Calculated properties

Crystal & Case & Theory & Remark & Transition level above valence band of monoclinic HfO2 (+2/0) [eV] & Transition level below conduction band of monoclinic HfO2 (+2/0) [eV] & Transition level above valence band of amorphous SiO2 (+2/0) [eV] & Transition level below conduction band of amorphous SiO2 (+2/0) [eV] \\
\hline
O vacancy near the interface of monoclinic HfO$_2$(001) on amorphous SiO$_2$ & 0.2 Å into the monoclinic HfO2 from interface 1, at a site bonded to 2 Hf + 1 Si & HSE & one site in one model; the defect moves or rebonds away from this site; this method missed its lab check & 4.54 & 1.14 & 5.08 & 2.39 \\